First-principles data

Formula  Space group  Case  Functional  Remark  Ionization energy [eV]
RbTiSe2  -  (001) thin film, thickness: approx. 8 Å, indexing: ordered cell  DFT-LDA  -  4.02
PoBiBr  P3m1, #156  two-dimensional (2D) nanosheet, thickness of 2 layers  DFT-LDA  doubtful  4.75
LiYS2  I41/amd  (101) surface, 9.7 Å film  EV93  -  5.63
Rb2VCl3F  Immm, #71  (100)-oriented surface, d_slab = 8.4 Å  r2SCAN+D3(BJ)-ATM  not the ground state  2.84
K2Ti2O5  C2/m, #12  (010)-oriented surface, d_slab = 5.7 Å  r2SCAN meta-GGA  -  5.66
Pt3Se4Te2  Cm, #8  two-dimensional (2D) nanosheet, thickness of 2 layers  HISS+SOC  doubtful: this k-mesh is coarse for a metal  4.57
BaBePH  P3m1, #156  (11-20)-oriented surface, d_slab = 6.0 Å  DFT (PBEsol)  -  3.72
GaAlB2P4  Cm, #8  (010)-oriented surface, d_slab = 3.5 Å  optB88-vdW  -  5.98
In2AlAs2Sb  Cm  (010) surface, 10.8 Å film  HSE06 hybrid DFT  -  5.23
half-Heusler LiZnAs  F-43m, #216  (110)-oriented surface, d_slab = 8.3 Å  r2SCAN+D3(BJ)  -  4.11
In2SnS  I-42d, #122  (110)-oriented surface, d_slab = 6.6 Å  HSE06 hybrid DFT  -  4.64
Sr2ZnPAs  -  (100) thin film, ca. 14 Å thick, in the ordered crystal's own setting, outermost P sites occupied by N  r2SCAN meta-GGA  -  2.68
MgSnO2  Pmm2  sheet, 2 layers  SCAN+rVV10  doubtful  3.99
Cd3SSe2  P63mc, #186  (10-10)-oriented surface, d_slab = 7.3 Å  r2SCAN meta-GGA  -  5.97
In4GaP4As  Imm2, #44  (100)-oriented surface, d_slab = 6.2 Å  HSE06 hybrid DFT  -  5.43
PbSnS2  Pmmn, #59  (100)-oriented surface, d_slab = 8.2 Å  DFT (PBEsol)  -  4.50